TM predicts that the Al_{Mg} defect in hexagonal Zr4Mg3 (P63/m, #176) (substitution level 1/12) has a density of states within about 0.4 eV of the Fermi level of 0.839 states/eV per atom.
rVV10 predicts that the In_{Sn} defect in triclinic SnTiSe4 (P-1, #2) (substitution level 1/4) has a density of states within about 0.4 eV of the Fermi level of 0.481 states/eV per atom.
DFT-PBEsol predicts that the Se_{P} defect in tetragonal Nb5B2P (I4/mcm, #140) (doped with 12.5% selenium) has a density of states within about 0.4 eV of the Fermi level of 0.302 states/eV per atom.
DFT-HSE06 predicts that the V_{Pd}^{0} defect (site 2 of 2) in monoclinic AuPd3Te8 (C2/m, #12) (simulation box of 36 atoms) has a density of states within about 0.4 eV of the Fermi level of 0.427 states/eV per atom.
DFT-r2SCAN gives Au substituting for Ir in ScIr2In (P4/mmm) (1 in 16) a density of states within about 0.4 eV of the Fermi level of 0.270 states/eV per atom.
DFT-r2SCAN predicts that the I_{Se} defect (4-fold site) in hexagonal Ti3Se4 (P63/m, #176) (substitution level 1/16) has a density of states within about 0.4 eV of the Fermi level of 0.617 states/eV per atom.
rSCAN predicts that tetragonal Ga2Pd7Sc (I4/mmm, #139) has a density of states within about 0.4 eV of the Fermi level of 0.220 states/eV per atom.
DFT-HSE06 gives BaMgAgGe2 (I-4m2) a density of states within about 0.4 eV of the Fermi level of 0.233 states/eV per atom.
SOGGA gives rhombohedral CuAu3Mg4 (R-3m, #166) a density of states within about 0.4 eV of the Fermi level of 0.288 states/eV per atom.
DFT-PBEsol predicts that a vanadium-for-Ta substitution (site 1 of 3) in hexagonal TaSe2 (P-6m2, #187) (substitution level 1/12) has a density of states within about 0.4 eV of the Fermi level of 0.626 states/eV per atom, a spin polarisation near the Fermi level of -1.22 %, a net spin moment of the cell of 2.425 μB and a largest spin moment on one atom of 1.688 μB.
HISS gives the Cl_{C} defect in 211 MAX phase AlV2C (substitution level 1/8) a density of states within about 0.4 eV of the Fermi level of 0.364 states/eV per atom.
r2SCAN+SOC gives the V_{Sn}^{0} defect in tetragonal Bi2SnBa2 (P4/mbm, #127) (simulation box of 30 atoms) a density of states within about 0.4 eV of the Fermi level of 0.422 states/eV per atom.
DFT-r2SCAN predicts that triclinic Mo3Zr9Hf3C13F2 (P1, #1) (pair in the far arrangement) has a density of states within about 0.4 eV of the Fermi level of 0.250 states/eV per atom.
AM05 predicts that the Ge_{Al} defect in tetragonal Al2Zn2La (I4/mmm, #139) (substitution level 1/10) has a density of states within about 0.4 eV of the Fermi level of 0.300 states/eV per atom.
r2SCAN+SOC gives Ta2RuRhGaAl (Amm2) a density of states within about 0.4 eV of the Fermi level of 0.426 states/eV per atom.
r2SCAN+SOC gives Ta4AlC3 (P63/mmc) a density of states within about 0.4 eV of the Fermi level of 0.299 states/eV per atom.
vdW-DF2 predicts that the Sn_{Sb} defect in rhombohedral BiSbAs2 (R3m, #160) (substitution level 1/7) has a density of states within about 0.4 eV of the Fermi level of 0.178 states/eV per atom.
HISS predicts that the B_{C} defect (next to 4 Ge) in monoclinic Ge6Si5C3 (Cm, #8) (substitution level 1/6) has a density of states within about 0.4 eV of the Fermi level of 0.076 states/eV per atom.
DFT-PBEsol predicts that the Pt_{Ru} defect (site 1 of 4) in trigonal RhRu4 (P-3m1, #164) (doped with 4.17% platinum) has a density of states within about 0.4 eV of the Fermi level of 0.935 states/eV per atom.
vdW-DF3-opt2 gives orthorhombic InAg2Sr5 (Fmmm, #69) a density of states within about 0.4 eV of the Fermi level of 0.818 states/eV per atom.
DFT-HSE06 predicts that the V_{Pd}^{0} defect in tetragonal Cu6PdPt (P4/mmm, #123) (simulation box of 32 atoms) has a density of states within about 0.4 eV of the Fermi level of 0.242 states/eV per atom.
DFT-HSE06 gives MoAl12 (Im-3) (remark: doubtful) a density of states within about 0.4 eV of the Fermi level of 0.252 states/eV per atom.
r2SCAN+SOC gives the V_{Zr}^{0} defect in tetragonal Sn2ZrSc3 (P-4m2, #115) (simulation box of 24 atoms) (remark: doubtful: the average over energy may be far from the value at the Fermi level itself, and can even change the other way) a density of states within about 0.4 eV of the Fermi level of 0.869 states/eV per atom.
BLYP gives the Mn_{V} defect in hexagonal MoV2B6 (P6/mmm, #191) (substitution level 1/6) a density of states within about 0.4 eV of the Fermi level of 0.439 states/eV per atom, a spin polarisation near the Fermi level of 2.83 %, a net spin moment of the cell of 2.257 μB and a largest spin moment on one atom of 2.142 μB.
DFT-HSE06 gives a neutral La vacancy (next to 2 As and 4 Se) in La2AsSe (Pmmn) (32-atom cell) a density of states within about 0.4 eV of the Fermi level of 0.258 states/eV per atom.
DFT-r2SCAN gives the Zr_{i}^{0} defect in hexagonal AlZr4C3 (P63/mmc, #194) (simulation box of 48 atoms) a density of states within about 0.4 eV of the Fermi level of 0.228 states/eV per atom.
DFT-HSE06 predicts that the Ga_{Ge} defect (site 4 of 6) in monoclinic Ge3C4 (Cm, #8) (substitution level 1/18) has a density of states within about 0.4 eV of the Fermi level of 0.128 states/eV per atom.
DFT-r2SCAN predicts that the Co_{Cu}^{0} defect (next to 5 Al, 5 Co and 4 Cu) in tetragonal Al3Cu2Co2 (I4mm, #107) (simulation box of 35 atoms) has a density of states within about 0.4 eV of the Fermi level of 0.478 states/eV per atom, a spin polarisation near the Fermi level of -24.59 %, a net spin moment of the cell of 8.441 μB and a largest spin moment on one atom of 1.638 μB.
DFT-HSE06 predicts that the Se_{N} defect in tetragonal Co2CaB2N (I4/mmm, #139) (substitution level 1/5) has a density of states within about 0.4 eV of the Fermi level of 0.187 states/eV per atom, a spin polarisation near the Fermi level of -0.01 %, a net spin moment of the cell of 4.809 μB and a largest spin moment on one atom of 1.422 μB.
DFT-PBEsol gives the Zr_{Co}^{0} defect in B2 CoZr (Pm-3m, #221) (simulation box of 32 atoms) (remark: not the ground state) a density of states within about 0.4 eV of the Fermi level of 1.078 states/eV per atom and a spin polarisation near the Fermi level of 0.81 %.
rMS-RPBEl gives Se substituting for S (next to 1 Ga and 3 Rh) in Rh5GaS8 (F222) (1 in 16) a density of states within about 0.4 eV of the Fermi level of 0.342 states/eV per atom.
DFT-r2SCAN predicts that the Sb_{Ge} defect (8-fold site) in tetragonal Ca5Ge3 (I4/mcm, #140) (substitution level 1/12) has a density of states within about 0.4 eV of the Fermi level of 0.271 states/eV per atom.